Relaxed structures from a DFT study of Ag substituting for Ti at the (113) twin boundary in C54 TiSi2

They can include metastable forms and reference structures, such as a clean host or a free molecule. Learned potentials proposed many of the starting structures, and made any amorphous part.

A slab (1 Ag, 96 Si and 47 Ti atoms), relaxed in r2SCAN with the first 20 atoms held:
144
Lattice="9.5151 0 0 3.6002 7.5218 0 0 0 40.75" pbc="T T F"
Si 5.832 3.123 18.405
Si 10.589 3.123 18.405
Si 4.633 6.003 18.535
Si 9.391 6.003 18.535
Ti 3.577 1.875 18.972
Ti 8.335 1.875 18.972
Si 1.158 0.936 19.682
Si 5.915 0.936 19.682
Ti 2.395 4.929 19.682
Ti 7.152 4.929 19.682
Si 4.847 6.037 20.796
Si 9.605 6.037 20.796
Si 2.337 2.722 20.983
Si 7.095 2.722 20.983
Si 7.171 7.128 21.169
Si 11.928 7.128 21.169
Ti 4.743 3.61 21.492
Ti 9.501 3.61 21.492
Ti 1.103 0.764 22.145
Ti 5.861 0.764 22.145
Si 3.622 1.437 6.501
Si 8.38 1.437 6.501
Si 5.987 4.774 6.723
Si 10.745 4.774 6.724
Si 1.208 0.368 7.071
Si 5.965 0.368 7.071
Ti 3.626 3.852 7.304
Ti 8.384 3.853 7.304
Si 5.995 2.652 7.944
Si 10.752 2.652 7.944
Ti 7.217 6.765 7.854
Ti 11.974 6.765 7.854
Si 4.798 5.711 8.593
Si 9.556 5.711 8.593
Si 3.583 1.589 8.893
Si 8.34 1.589 8.893
Si 2.405 4.487 9.41
Si 7.162 4.487 9.411
Ti 1.213 0.486 9.662
Ti 5.97 0.486 9.662
Ti 4.812 3.352 10.214
Ti 9.569 3.352 10.214
Si 7.217 6.82 10.404
Si 11.974 6.82 10.404
Si 2.438 2.229 11.027
Si 7.196 2.229 11.027
Si 4.761 5.723 11.156
Si 9.518 5.723 11.157
Si 4.736 1.112 11.78
Si 9.494 1.112 11.78
Ti 2.407 4.583 11.959
Ti 7.164 4.583 11.96
Ti 5.988 7.487 12.543
Ti 10.746 7.487 12.543
Si 4.803 3.428 12.766
Si 9.561 3.428 12.766
Si 3.641 6.334 13.337
Si 8.399 6.334 13.338
Si 2.361 2.324 13.533
Si 7.119 2.324 13.534
Si 5.946 5.223 14.09
Si 10.703 5.223 14.09
Ti 4.767 1.169 14.316
Ti 9.525 1.169 14.316
Ti 3.588 4.081 14.92
Ti 8.346 4.081 14.92
Si 2.418 0.014 15.095
Si 7.175 0.014 15.095
Si 5.989 2.917 15.717
Si 10.747 2.917 15.717
Si 3.559 6.45 15.858
Si 8.317 6.45 15.858
Si 3.535 1.816 16.439
Si 8.293 1.816 16.439
Ti 5.987 5.264 16.627
Ti 10.745 5.264 16.627
Ti 1.188 0.714 17.243
Ti 5.945 0.714 17.244
Si 3.605 4.074 17.487
Si 8.362 4.074 17.487
Si 7.144 7.067 18.028
Si 11.901 7.067 18.028
Si 2.358 4.873 22.314
Si 7.115 4.874 22.313
Si 3.532 1.903 22.945
Si 8.289 1.903 22.947
Si 4.797 5.929 23.191
Si 9.557 5.928 23.193
Si 5.937 3.079 23.689
Si 10.694 3.079 23.693
Ti 7.149 7.06 23.845
Ti 11.906 7.06 23.851
Ti 3.537 4.167 24.487
Ti 8.295 4.168 24.488
Si 1.137 0.722 24.68
Si 5.895 0.723 24.679
Si 5.933 5.322 25.294
Si 10.691 5.323 25.306
Si 3.583 1.817 25.45
Si 8.348 1.821 25.458
Si 3.605 6.433 26.023
Si 8.364 6.435 26.018
Ti 5.95 2.958 26.237
Ti 10.705 2.958 26.248
Ti 2.357 0.065 26.824
Ti 7.114 0.072 26.821
Si 3.534 4.119 27.026
Si 8.304 4.119 27.029
Si 4.707 1.208 27.593
Si 9.471 1.212 27.618
Si 5.984 5.219 27.766
Si 10.751 5.232 27.792
Si 2.404 2.305 28.413
Si 7.177 2.321 28.401
Ti 3.603 6.373 28.564
Ti 8.346 6.381 28.561
Ti 4.756 3.461 29.145
Ti 9.537 3.48 29.164
Si 7.099 0.009 29.369
Si 5.97 7.505 29.374
Si 7.107 4.595 29.918
Si 2.371 4.601 29.954
Si 4.836 1.076 30.112
Si 9.539 1.136 30.145
Si 4.812 5.669 30.687
Si 9.595 5.758 30.695
Ti 2.476 2.23 31.022
Ti 7.152 2.182 31.006
Ti 11.977 6.847 31.431
Ti 7.163 6.764 31.526
Si 4.905 3.431 31.63
Si 9.699 3.448 31.709
Si 1.202 0.284 32.094
Si 7.57 4.334 32.282
Si 5.148 0.946 32.546
Si 2.245 4.557 32.452
Ti 4.646 5.563 33.246
Ti 9.465 5.958 33.217
Si 7.397 0.776 33.338
Si 3.661 2.981 33.657
Ag 1.275 2.115 33.762
Ti 6.196 2.977 33.807
Si 7.05 5.53 34.16
Si 11.837 6.177 34.201

A slab (1 Ag, 96 Si and 47 Ti atoms), relaxed in r2SCAN with the first 20 atoms held:
144
Lattice="9.5151 0 0 3.6002 7.5218 0 0 0 40.75" pbc="T T F"
Si 5.832 3.123 18.405
Si 10.589 3.123 18.405
Si 4.633 6.003 18.535
Si 9.391 6.003 18.535
Ti 3.577 1.875 18.972
Ti 8.335 1.875 18.972
Si 1.158 0.936 19.682
Si 5.915 0.936 19.682
Ti 2.395 4.929 19.682
Ti 7.152 4.929 19.682
Si 4.847 6.037 20.796
Si 9.605 6.037 20.796
Si 2.337 2.722 20.983
Si 7.095 2.722 20.983
Si 7.171 7.128 21.169
Si 11.928 7.128 21.169
Ti 4.743 3.61 21.492
Ti 9.501 3.61 21.492
Ti 1.103 0.764 22.145
Ti 5.861 0.764 22.145
Si 3.618 1.437 6.501
Si 8.375 1.437 6.501
Si 5.986 4.774 6.723
Si 10.744 4.774 6.723
Si 1.205 0.368 7.07
Si 5.963 0.368 7.07
Ti 3.626 3.853 7.303
Ti 8.383 3.853 7.303
Si 5.995 2.652 7.944
Si 10.752 2.652 7.944
Ti 7.216 6.765 7.853
Ti 11.974 6.765 7.853
Si 4.798 5.711 8.592
Si 9.555 5.711 8.592
Si 3.582 1.589 8.893
Si 8.34 1.589 8.893
Si 2.404 4.487 9.41
Si 7.162 4.487 9.41
Ti 1.212 0.486 9.661
Ti 5.97 0.486 9.661
Ti 4.811 3.352 10.214
Ti 9.569 3.352 10.214
Si 7.216 6.82 10.403
Si 11.973 6.82 10.403
Si 2.437 2.229 11.026
Si 7.195 2.229 11.026
Si 4.76 5.723 11.156
Si 9.518 5.723 11.156
Si 4.736 1.112 11.779
Si 9.493 1.112 11.779
Ti 2.406 4.583 11.959
Ti 7.164 4.583 11.959
Ti 5.987 7.486 12.543
Ti 10.745 7.487 12.543
Si 4.802 3.428 12.765
Si 9.56 3.428 12.765
Si 3.641 6.334 13.337
Si 8.398 6.334 13.337
Si 2.361 2.324 13.533
Si 7.118 2.324 13.533
Si 5.945 5.223 14.09
Si 10.703 5.223 14.09
Ti 4.767 1.169 14.316
Ti 9.524 1.169 14.316
Ti 3.588 4.081 14.92
Ti 8.345 4.081 14.92
Si 2.417 0.014 15.095
Si 7.175 0.014 15.095
Si 5.989 2.917 15.717
Si 10.746 2.917 15.717
Si 8.316 6.45 15.858
Si 3.559 6.45 15.858
Si 3.534 1.816 16.439
Si 8.292 1.816 16.439
Ti 5.987 5.264 16.627
Ti 10.744 5.264 16.627
Ti 1.187 0.714 17.243
Ti 5.945 0.714 17.243
Si 3.605 4.074 17.487
Si 8.362 4.074 17.487
Si 7.144 7.067 18.029
Si 11.901 7.067 18.028
Si 2.359 4.873 22.314
Si 7.117 4.875 22.312
Si 3.532 1.903 22.948
Si 8.29 1.901 22.945
Si 4.796 5.927 23.192
Si 9.558 5.928 23.193
Si 5.936 3.079 23.688
Si 10.695 3.076 23.692
Ti 7.149 7.059 23.847
Ti 11.906 7.058 23.852
Ti 3.537 4.165 24.489
Ti 8.295 4.168 24.485
Si 1.136 0.72 24.682
Si 5.893 0.725 24.677
Si 5.936 5.324 25.295
Si 10.69 5.323 25.305
Si 3.587 1.814 25.459
Si 8.345 1.819 25.453
Si 3.603 6.43 26.027
Si 8.363 6.437 26.02
Ti 5.944 2.958 26.233
Ti 10.703 2.954 26.243
Ti 2.356 0.062 26.829
Ti 7.113 0.062 26.812
Si 3.535 4.113 27.035
Si 8.298 4.123 27.022
Si 4.715 1.215 27.621
Si 9.476 1.2 27.609
Si 5.959 5.223 27.768
Si 10.738 5.227 27.791
Si 2.402 2.304 28.397
Si 7.167 2.315 28.364
Ti 3.584 6.368 28.564
Ti 8.335 6.388 28.559
Ti 4.749 3.464 29.183
Ti 9.515 3.466 29.164
Si 7.091 -0.001 29.361
Si 5.966 7.5 29.392
Si 7.107 4.623 29.883
Si 2.332 4.615 29.972
Si 9.521 1.101 30.119
Si 4.805 1.088 30.157
Si 4.77 5.708 30.723
Si 9.553 5.736 30.698
Ti 7.182 2.266 30.913
Ti 2.461 2.224 30.967
Ti 11.877 6.866 31.51
Ti 7.125 6.91 31.623
Si 9.511 3.427 31.723
Si 4.757 3.442 31.759
Si 1.063 0.387 32.203
Si 5.917 0.523 32.325
Si 7.3 4.445 32.257
Si 2.428 4.433 32.44
Si 8.367 1.534 33.139
Ti 9.49 5.668 33.243
Si 3.894 1.808 33.268
Ti 4.715 5.643 33.256
Ag 1.334 2.476 33.723
Ti 6.188 2.834 33.788
Si 11.841 5.986 34.169
Si 7.061 5.478 34.27

A slab (1 Ag, 96 Si and 47 Ti atoms), relaxed in r2SCAN with the first 20 atoms held:
144
Lattice="9.5151 0 0 3.6002 7.5218 0 0 0 40.75" pbc="T T F"
Si 5.832 3.123 18.405
Si 10.589 3.123 18.405
Si 4.633 6.003 18.535
Si 9.391 6.003 18.535
Ti 3.577 1.875 18.972
Ti 8.335 1.875 18.972
Si 1.158 0.936 19.682
Si 5.915 0.936 19.682
Ti 2.395 4.929 19.682
Ti 7.152 4.929 19.682
Si 4.847 6.037 20.796
Si 9.605 6.037 20.796
Si 2.337 2.722 20.983
Si 7.095 2.722 20.983
Si 7.171 7.128 21.169
Si 11.928 7.128 21.169
Ti 4.743 3.61 21.492
Ti 9.501 3.61 21.492
Ti 1.103 0.764 22.145
Ti 5.861 0.764 22.145
Ag 8.166 5.69 5.362
Si 5.889 4.894 6.42
Si 10.532 4.936 6.504
Si 2.538 1.461 6.829
Si 7.424 1.51 6.799
Si 4.702 7.004 6.829
Si 9.482 7.28 6.904
Ti 3.529 3.977 7.234
Ti 8.298 3.863 7.335
Ti 7.17 6.736 7.897
Ti 11.916 6.702 7.868
Si 5.916 2.936 8.014
Si 10.647 2.891 8.026
Si 4.816 5.56 8.742
Si 9.549 5.583 8.704
Si 8.458 1.536 8.92
Si 3.689 1.582 8.874
Si 2.361 4.48 9.426
Ti 1.243 0.473 9.522
Ti 5.985 0.48 9.542
Si 7.118 4.497 9.457
Ti 4.789 3.384 10.231
Ti 9.543 3.38 10.249
Si 7.218 6.843 10.414
Si 11.972 6.822 10.405
Si 2.428 2.219 10.981
Si 7.184 2.222 10.992
Si 4.759 5.741 11.212
Si 9.527 5.742 11.207
Si 4.766 1.106 11.747
Si 9.524 1.094 11.736
Ti 2.406 4.583 11.969
Ti 7.17 4.588 11.981
Ti 10.76 7.493 12.549
Ti 6.003 7.493 12.55
Si 4.815 3.423 12.777
Si 9.572 3.418 12.783
Si 3.629 6.336 13.352
Si 8.394 6.342 13.353
Si 2.361 2.325 13.522
Si 7.117 2.325 13.527
Si 5.942 5.225 14.102
Si 10.699 5.221 14.098
Ti 4.767 1.173 14.302
Ti 9.524 1.168 14.297
Ti 3.587 4.08 14.917
Ti 8.344 4.082 14.919
Si 2.416 0.015 15.095
Si 7.173 0.013 15.095
Si 5.992 2.914 15.722
Si 10.749 2.913 15.719
Si 3.563 6.45 15.865
Si 8.32 6.451 15.864
Si 3.539 1.815 16.436
Si 8.298 1.815 16.435
Ti 5.989 5.265 16.632
Ti 10.745 5.264 16.632
Ti 1.19 0.714 17.245
Ti 5.947 0.714 17.244
Si 3.605 4.074 17.486
Si 8.363 4.073 17.487
Si 7.142 7.069 18.031
Si 11.9 7.069 18.028
Si 2.359 4.872 22.313
Si 7.116 4.872 22.315
Si 3.53 1.901 22.946
Si 8.289 1.902 22.946
Si 4.799 5.929 23.192
Si 9.556 5.928 23.192
Si 5.936 3.077 23.691
Si 10.694 3.079 23.689
Ti 11.907 7.06 23.849
Ti 7.15 7.058 23.853
Ti 3.536 4.168 24.487
Ti 8.293 4.169 24.49
Si 1.137 0.722 24.68
Si 5.893 0.72 24.682
Si 5.934 5.322 25.299
Si 10.693 5.325 25.294
Si 3.59 1.815 25.454
Si 8.347 1.815 25.452
Si 3.603 6.437 26.022
Si 8.364 6.431 26.036
Ti 5.946 2.954 26.24
Ti 10.7 2.959 26.237
Ti 2.357 0.063 26.823
Ti 7.116 0.068 26.822
Si 3.538 4.12 27.021
Si 8.29 4.114 27.024
Si 4.713 1.196 27.615
Si 9.467 1.21 27.61
Si 5.969 5.233 27.781
Si 10.702 5.244 27.777
Si 2.419 2.3 28.365
Si 7.166 2.289 28.396
Ti 3.583 6.38 28.561
Ti 8.355 6.36 28.596
Ti 4.763 3.463 29.149
Ti 9.514 3.47 29.142
Si 5.956 7.494 29.388
Si 10.688 7.48 29.395
Si 2.345 4.601 29.835
Si 7.089 4.603 29.907
Si 4.799 1.081 30.131
Si 9.549 1.101 30.128
Si 4.756 5.733 30.713
Ti 2.444 2.238 30.914
Si 9.467 5.774 30.917
Ti 7.2 2.24 30.972
Ti 7.048 6.891 31.649
Ti 11.892 6.907 31.578
Si 4.841 3.394 31.715
Si 9.668 3.388 31.659
Si 2.603 4.427 32.156
Si 5.802 0.414 32.255
Si 1.057 0.536 32.285
Si 7.467 4.445 32.276
Si 3.898 1.689 33.172
Ti 4.588 5.699 33.229
Si 8.693 1.897 33.269
Ti 6.256 2.699 33.692
Ti 1.565 2.784 33.712
Si 11.62 5.35 34.142
Si 6.792 5.189 34.302

A slab (96 Si and 48 Ti atoms), relaxed in r2SCAN with the first 20 atoms held:
144
Lattice="9.5151 0 0 3.6002 7.5218 0 0 0 40.75" pbc="T T F"
Si 5.832 3.123 18.405
Si 10.589 3.123 18.405
Si 4.633 6.003 18.535
Si 9.391 6.003 18.535
Ti 3.577 1.875 18.972
Ti 8.335 1.875 18.972
Si 1.158 0.936 19.682
Si 5.915 0.936 19.682
Ti 2.395 4.929 19.682
Ti 7.152 4.929 19.682
Si 4.847 6.037 20.796
Si 9.605 6.037 20.796
Si 2.337 2.722 20.983
Si 7.095 2.722 20.983
Si 7.171 7.128 21.169
Si 11.928 7.128 21.169
Ti 4.743 3.61 21.492
Ti 9.501 3.61 21.492
Ti 1.103 0.764 22.145
Ti 5.861 0.764 22.145
Ti 8.174 5.76 5.524
Si 5.955 4.816 6.375
Si 10.486 4.946 6.475
Si 2.549 1.435 6.822
Si 7.435 1.506 6.764
Si 4.722 6.939 6.833
Si 9.455 7.358 6.963
Ti 3.524 4.005 7.237
Ti 8.287 3.848 7.326
Ti 7.17 6.711 7.914
Ti 11.929 6.701 7.875
Si 5.885 2.929 7.992
Si 10.662 2.911 7.99
Si 9.551 5.584 8.696
Si 4.83 5.554 8.762
Si 8.445 1.543 8.917
Si 3.699 1.586 8.86
Si 2.365 4.48 9.429
Ti 1.232 0.477 9.508
Ti 5.979 0.464 9.549
Si 7.103 4.498 9.456
Ti 4.782 3.383 10.229
Ti 9.546 3.375 10.241
Si 7.219 6.847 10.425
Si 11.966 6.817 10.409
Si 2.427 2.215 10.974
Si 7.18 2.219 10.99
Si 4.76 5.742 11.218
Si 9.526 5.737 11.205
Si 9.521 1.093 11.735
Si 4.76 1.11 11.752
Ti 2.406 4.581 11.97
Ti 7.17 4.585 11.982
Ti 5.999 7.496 12.553
Ti 10.759 7.492 12.553
Si 4.818 3.425 12.777
Si 9.573 3.419 12.776
Si 8.393 6.344 13.349
Si 3.627 6.335 13.354
Si 2.36 2.328 13.52
Si 7.116 2.326 13.526
Si 5.945 5.227 14.103
Si 10.697 5.221 14.098
Ti 4.767 1.174 14.303
Ti 9.524 1.169 14.296
Ti 3.587 4.081 14.917
Ti 8.345 4.082 14.916
Si 2.416 0.016 15.096
Si 7.172 0.013 15.097
Si 5.992 2.914 15.722
Si 10.75 2.913 15.717
Si 3.563 6.449 15.866
Si 8.32 6.451 15.864
Si 3.539 1.816 16.436
Si 8.298 1.814 16.435
Ti 5.989 5.265 16.633
Ti 10.745 5.263 16.632
Ti 1.19 0.714 17.245
Ti 5.947 0.715 17.245
Si 3.605 4.074 17.486
Si 8.363 4.074 17.486
Si 7.142 7.069 18.03
Si 11.9 7.069 18.028
Si 2.358 4.872 22.313
Si 7.116 4.872 22.315
Si 3.53 1.901 22.946
Si 8.289 1.902 22.946
Si 4.799 5.929 23.192
Si 9.555 5.928 23.192
Si 5.936 3.077 23.691
Si 10.693 3.079 23.689
Ti 11.906 7.06 23.849
Ti 7.149 7.058 23.853
Ti 3.536 4.168 24.488
Ti 8.293 4.169 24.49
Si 1.136 0.722 24.68
Si 5.892 0.72 24.682
Si 5.933 5.322 25.3
Si 10.693 5.325 25.294
Si 3.589 1.814 25.455
Si 8.346 1.815 25.452
Si 3.602 6.437 26.022
Si 8.363 6.431 26.036
Ti 5.945 2.954 26.24
Ti 10.7 2.959 26.238
Ti 2.356 0.062 26.823
Ti 7.115 0.068 26.823
Si 3.538 4.12 27.022
Si 8.289 4.114 27.025
Si 4.712 1.196 27.615
Si 9.466 1.211 27.611
Si 5.968 5.233 27.781
Si 10.7 5.244 27.777
Si 2.417 2.3 28.365
Si 7.165 2.289 28.397
Ti 3.582 6.38 28.561
Ti 8.353 6.36 28.597
Ti 4.762 3.462 29.15
Ti 9.513 3.469 29.143
Si 5.955 7.494 29.389
Si 10.686 7.481 29.396
Si 2.344 4.601 29.834
Si 7.087 4.604 29.908
Si 4.797 1.081 30.132
Si 9.547 1.101 30.129
Si 4.755 5.733 30.713
Ti 2.442 2.237 30.915
Si 9.465 5.773 30.917
Ti 7.198 2.24 30.973
Ti 7.048 6.89 31.649
Ti 11.89 6.908 31.579
Si 4.839 3.393 31.716
Si 9.667 3.388 31.659
Si 2.6 4.428 32.156
Si 5.8 0.413 32.256
Si 1.056 0.536 32.287
Si 7.465 4.445 32.277
Si 3.894 1.689 33.173
Ti 4.586 5.699 33.229
Si 8.692 1.899 33.271
Ti 6.254 2.699 33.693
Ti 1.563 2.788 33.714
Si 11.616 5.354 34.139
Si 6.79 5.189 34.303

A slab (1 Ag, 96 Si and 47 Ti atoms), relaxed in r2SCAN with the first 20 atoms held:
144
Lattice="9.5151 0 0 3.6002 7.5218 0 0 0 40.75" pbc="T T F"
Si 5.832 3.123 18.405
Si 10.589 3.123 18.405
Si 4.633 6.003 18.535
Si 9.391 6.003 18.535
Ti 3.577 1.875 18.972
Ti 8.335 1.875 18.972
Si 1.158 0.936 19.682
Si 5.915 0.936 19.682
Ti 2.395 4.929 19.682
Ti 7.152 4.929 19.682
Si 4.847 6.037 20.796
Si 9.605 6.037 20.796
Si 2.337 2.722 20.983
Si 7.095 2.722 20.983
Si 7.171 7.128 21.169
Si 11.928 7.128 21.169
Ti 4.743 3.61 21.492
Ti 9.501 3.61 21.492
Ti 1.103 0.764 22.145
Ti 5.861 0.764 22.145
Si 3.621 1.437 6.5
Si 8.379 1.437 6.5
Si 5.986 4.774 6.721
Si 10.743 4.774 6.722
Si 1.207 0.368 7.07
Si 5.965 0.369 7.07
Ti 3.626 3.853 7.303
Ti 8.383 3.853 7.303
Si 5.994 2.653 7.944
Si 10.751 2.652 7.944
Ti 7.216 6.765 7.853
Ti 11.973 6.765 7.853
Si 4.798 5.711 8.591
Si 9.556 5.711 8.592
Si 3.583 1.589 8.893
Si 8.34 1.589 8.893
Si 2.404 4.487 9.41
Si 7.162 4.487 9.41
Ti 1.212 0.486 9.661
Ti 5.97 0.486 9.661
Ti 4.811 3.352 10.214
Ti 9.569 3.352 10.214
Si 7.216 6.82 10.403
Si 11.974 6.82 10.403
Si 2.437 2.229 11.026
Si 7.195 2.23 11.026
Si 4.76 5.723 11.156
Si 9.518 5.723 11.156
Si 4.736 1.112 11.779
Si 9.493 1.112 11.779
Ti 2.407 4.583 11.959
Ti 7.164 4.583 11.959
Ti 5.988 7.487 12.543
Ti 10.745 7.487 12.543
Si 4.803 3.428 12.766
Si 9.56 3.428 12.766
Si 3.641 6.334 13.337
Si 8.398 6.334 13.337
Si 2.361 2.324 13.533
Si 7.119 2.324 13.533
Si 5.945 5.223 14.09
Si 10.703 5.223 14.09
Ti 4.768 1.169 14.316
Ti 9.525 1.169 14.316
Ti 3.588 4.081 14.92
Ti 8.346 4.081 14.92
Si 2.418 0.014 15.095
Si 7.176 0.014 15.095
Si 5.989 2.917 15.717
Si 10.747 2.917 15.717
Si 8.317 6.45 15.858
Si 3.559 6.45 15.858
Si 3.535 1.816 16.439
Si 8.292 1.816 16.439
Ti 5.987 5.264 16.628
Ti 10.745 5.264 16.627
Ti 1.188 0.714 17.244
Ti 5.945 0.714 17.243
Si 3.605 4.074 17.487
Si 8.363 4.074 17.487
Si 7.144 7.067 18.028
Si 11.901 7.067 18.029
Si 2.359 4.873 22.314
Si 7.117 4.873 22.314
Si 3.531 1.902 22.945
Si 8.289 1.903 22.946
Si 4.796 5.929 23.192
Si 9.554 5.928 23.191
Si 5.936 3.078 23.691
Si 10.693 3.079 23.69
Ti 7.147 7.061 23.849
Ti 11.905 7.06 23.85
Ti 3.537 4.168 24.49
Ti 8.293 4.167 24.491
Si 1.134 0.721 24.682
Si 5.893 0.723 24.68
Si 5.934 5.325 25.298
Si 10.692 5.323 25.292
Si 3.585 1.815 25.453
Si 8.346 1.815 25.453
Si 3.602 6.435 26.025
Si 8.363 6.435 26.022
Ti 5.944 2.959 26.239
Ti 10.7 2.958 26.237
Ti 2.354 0.063 26.827
Ti 7.112 0.067 26.823
Si 3.537 4.115 27.026
Si 8.292 4.12 27.026
Si 4.709 1.21 27.609
Si 9.465 1.207 27.614
Si 5.958 5.232 27.777
Si 10.713 5.236 27.769
Si 2.415 2.303 28.374
Si 7.17 2.295 28.387
Ti 3.578 6.374 28.569
Ti 8.34 6.38 28.57
Ti 4.758 3.462 29.159
Ti 9.521 3.459 29.15
Si 5.946 7.501 29.395
Si 10.692 7.511 29.394
Si 2.315 4.621 29.894
Si 7.134 4.587 29.87
Si 4.786 1.069 30.127
Si 9.551 1.078 30.136
Si 4.762 5.729 30.714
Si 9.562 5.699 30.671
Ti 2.416 2.236 30.931
Ti 7.174 2.223 30.97
Si 9.597 3.322 31.644
Ti 7.068 6.907 31.646
Ti 11.889 6.872 31.584
Si 4.801 3.375 31.722
Si 2.654 4.392 32.225
Si 7.117 4.437 32.242
Si 1.049 0.533 32.315
Si 5.736 0.532 32.331
Si 3.793 1.766 33.231
Ti 4.679 5.683 33.232
Si 8.595 1.861 33.252
Ag 9.409 5.648 33.273
Ti 6.193 2.72 33.75
Ti 1.425 2.829 33.735
Si 11.746 5.39 34.232
Si 6.979 5.339 34.324
